DFT results

We ran r2SCAN+rVV10 on HfZrS4 (P2/m) (+1% biaxial strain in the (100) plane) (remark: doubtful) and found that its electron effective mass is 0.64 m₀. When ScAlN$_{2}$ (I4$_{1}$/amd, No. 141) is calculated with revPBE, the computed bandgap is 1.02 eV. When cobalt monogermanide (P6$_{3}$/mmc, No. 194) is calculated with GGA-PBEsol, the DOS within ~0.2 eV of E$_{F}$ is 0.553 states/eV per atom, the average Fermi velocity is 4.998 10⁵ m/s, the Hill-averaged shear modulus G$_{H}$ is 54.02 GPa, the aggregate Young's modulus Y (VRH) is 147.0 GPa and the relative energy E$_{rel}$ (reference: P213 structure) is 72.32 meV atom⁻¹. We ran r²SCAN on B1 tantalum carbide (+3% [001] uniaxial strain) and found that its DOS within ~0.2 eV of E$_{F}$ is 0.311 states/eV per atom, its average Fermi velocity is 9.713 10⁵ m/s and its σ$_{uniaxial}$ (tensile > 0) is 18.84 GPa. We ran GGA-PBEsol on NbAl$_{12}$ (Im$\bar{3}$, No. 204) and found that its volume per atom is 17.0 A^3/atom. We ran GGA-PBEsol on LaYAl$_{2}$O$_{6}$ (P3m1, No. 156) and found that its crystallographic density D$_{x}$ is 5.338 g/cc, its mean distance to the closest neighbouring atom is 2.101 Å, its a is 3.475 Å, its c-axis length is 11.23 Å and its mean bond length between the Al site and its 4 nearest neighbours is 2.005 Å. We ran Stillinger-Weber (force field) on Cd$_{6}$ZnSTe$_{6}$ (Cm, No. 8) and found that its bulk modulus K is 46 GPa. When zinc metastannate (C2/m, No. 12) (+1% [010] uniaxial strain) is calculated with PET-OMat-S (machine-learned potential), the strain energy per atom is 0.804 meV atom⁻¹ and the σ$_{uniaxial}$ (tensile > 0) is 2.026 GPa.